SnGe4Si (space group Cm); DFT-PBEsol; average volume per atom 24.2 Å^3/atom